When NaAlSe$_{2}$ (010) in C2/c (thickness t = 8.8 Å) is calculated with HSE06 hybrid DFT, the calculated energy band gap is 3.8 eV.
We ran DFT (PBEsol) on Sb substituting for Ge in GeO2 in I-4 (1 in 12) and found that its total spin magnetic moment of the cell is 1 μ_B and its largest local spin magnetic moment μ$_{spin}$ is 0.215 μ_B.
When barium at the francium position (BaFr) in Fr$_{2}$LiAlF$_{6}$ in P$\bar{3}$m1 (1 of 6 replaced) is calculated with r2SCAN+D4, the calculated max. energy gap near E$_{F}$ is 6.840 eV and the calculated energy gap between occupied and unoccupied states is 0.000 eV.
When Ti$_{3}$Mo$_{2}$Zn in P4/mmm is calculated with DFT (PBEsol), the ΔE$_{f}$ is -0.2 eV per atom.
When ordered In$_{0.25}$Al$_{0.5}$Ga$_{0.25}$P$_{0.5}$Sb$_{0.5}$ in P1 is calculated with r2SCAN meta-GGA (remark: doubtful), the m$_{e}$* is 0.20 m_e.
When a neutral S vacancy in Mg4STe3 in Pmm2 (32-atom cell, from the pure elements) is calculated with vdW-DF (remark: doubtful: it includes the strain energy of another functional's geometry), the energy of formation is 4.6 eV.
We ran r2SCAN meta-GGA on cadmium at the gallium position (CdGa) in BaGaTaO$_{5}$ in C2/c (1 of 4 replaced) and found that its total spin magnetic moment of the cell is 1 μ_B and its largest local spin magnetic moment μ$_{spin}$ is 0.185 μ_B.
When a neutral Fe vacancy in Fe2ZrO5 in Cmcm (48-atom cell) is calculated with DFT (PBEsol), the calculated max. energy gap near E$_{F}$ is 0.302 eV and the calculated energy gap between occupied and unoccupied states is 0.302 eV.
When cobalt at the iridium position (CoIr) (site 1 of 3) in Ca$_{2}$Ir$_{4}$InGe$_{3}$ in C222 (1 of 12 replaced) is calculated with r2SCAN meta-GGA, the substitutional energy is 1.0 eV.
When a neutral magnesium antisite on the gallium site (MgGa) (4-fold site) in ordered Mg$_{0.5}$Zn$_{0.5}$Ga$_{2}$O$_{4}$ in C2/m (relative to the pure elements, supercell of 28 atoms) is calculated with DFT (PBEsol), the energy of formation is 0.2 eV.
When ordered Hf$_{1.5}$Zr$_{0.5}$Ni$_{2}$Au in Amm2 is calculated with r2SCAN meta-GGA, the mean nearest-neighbour (NN) distance of zirconium for a coordination number of 6 is 2.645 Å.
We ran HSE06 hybrid DFT on Mn6Ge2P in P-62m and found that its DOS within ~0.4 eV of E$_{F}$ is 0.373 states/eV per atom, its spin polarization near E$_{F}$ is -14.26 % and its largest local spin magnetic moment μ$_{spin}$ is 3.693 μ_B.
When Ta$_{2}$NbWC$_{4}$ (110) in P4mm (thickness t = 8.8 Å) is calculated with HSE06 hybrid DFT, the DOS within ~0.2 eV of E$_{F}$ is 0.347 states/eV per atom.
When ordered Cd$_{0.8}$Hg$_{0.2}$Se in R3m is calculated with Stillinger-Weber (force field), the elastic constant C$_{44}$ is 25.83 GPa, the ν$_{H}$ is 0.273, the longitudinal sound velocity v$_{l}$ (polycrystalline) is 3.816 km s⁻¹, the S-wave velocity of the polycrystalline material is 2.131 km s⁻¹ and the Debye temperature from elastic wave velocities is 233.2 K.
When yttrium at the tin position (YSn) in ζ′-Au$_{5}$Sn (1 of 4 replaced) is calculated with MACE-MPA-0 (machine-learned potential), the substitutional energy is -2.4 eV.
When Ca3YHf2As6 in C2/m is calculated with DFT (PBEsol), the ΔE$_{f}$ is -1.2 eV per atom.
When the neutral oxygen vacancy (VO) (5-fold site) in SrTcO$_{3}$ in Imma (simulation box of 30 atoms) is calculated with r2SCAN+D3(BJ), the DOS within ~0.4 eV of E$_{F}$ is 0.478 states/eV per atom.
When silver at the calcium position (AgCa) in Ca$_{2}$SiS$_{4}$ in Fddd (1 of 8 replaced) is calculated with r2SCAN meta-GGA, the a is 7.446 Å, the unit-cell edge length b is 12.00 Å, the c-axis length is 15.07 Å and the ΔV$_{atom}$/V$_{atom}$ is -0.701 %.
When ordered ZnSe$_{0.5}$Te$_{0.5}$ (010) in Cm (thickness t = 4.1 Å) is calculated with SG4, the valence band maximum below the vacuum level is 5.5 eV.
We ran r2SCAN meta-GGA on Bi substituting for Sn in Mg2SnZnO4 in Pm (1 in 4) and found that its substitutional energy is 1.5 eV.
When zircon LuVO$_{4}$ (100) (thickness t = 7.0 Å) is calculated with r2SCAN+D3(BJ)-ATM, the electron affinity (EA) is 4.2 eV.
We ran HSEsol on Hf7C2N5 in I4/mmm and found that its DOS within ~0.4 eV of E$_{F}$ is 0.206 states/eV per atom.
When the neutral carbon vacancy (VC) in K$_{2}$MgC$_{2}$O$_{6}$ in R$\bar{3}$m (simulation box of 44 atoms) is calculated with HSE06 hybrid DFT, the calculated max. energy gap near E$_{F}$ is 2.238 eV, the calculated energy gap between occupied and unoccupied states is 0.739 eV, the total spin magnetic moment of the cell is 4 μ_B and the largest local spin magnetic moment μ$_{spin}$ is 1.114 μ_B.
We ran HSE03 on sulfur at the tellurium position (STe) (site 4 of 4) in ordered In$_{0.625}$Ga$_{0.375}$Te$_{0.5}$Se$_{0.5}$ in Pm (1 of 8 replaced) and found that its calculated energy gap between occupied and unoccupied states is 0.846 eV.
When Hf$_{2}$CSi (11$\bar{2}$0) in P6$_{3}$/mmc (thickness t = 6.5 Å) is calculated with DFT-LDA (remark: doubtful), the DOS within ~0.2 eV of E$_{F}$ is 0.579 states/eV per atom.
We ran AM05 on the (10-10) surface of LiRhSe2 in P-3m1 (6.5 Å film) and found that its electron affinity (EA) is 5.1 eV.
When BaSr$_{5}$O$_{6}$ in C2/m is calculated with r2SCAN-L (remark: doubtful), the m$_{e}$* is 0.53 m_e.
We ran DSH on Rb$_{2}$Li$_{4}$SbBi in Pmm2 and found that its calculated max. energy gap near E$_{F}$ is 1.430 eV and its calculated energy gap between occupied and unoccupied states is 1.430 eV.
We ran DFT (PBEsol) on SrCaNF (11$\bar{2}$0) in R3m (thickness t = 10.8 Å) and found that its calculated direct band gap is 1.000 eV.
When indium at the magnesium position (InMg) (site 1 of 3) in Mg$_{5}$YAg$_{6}$ in P2/m (doped with 10% indium) is calculated with r2SCAN+SOC, the DOS within ~0.4 eV of E$_{F}$ is 0.318 states/eV per atom.
When ScCuSnSe$_{2}$Te (010) in Cmcm (thickness t = 13.4 Å) is calculated with r2SCAN+SOC, the valence band maximum below the vacuum level is 4.1 eV.
When a neutral tin antisite on the indium site (SnIn) in BaPt$_{2}$InSn in P$\bar{1}$ (relative to the pure elements, supercell of 30 atoms) is calculated with r2SCAN+SOC (remark: doubtful: it includes the strain energy of another functional's geometry), the energy of formation is -0.2 eV.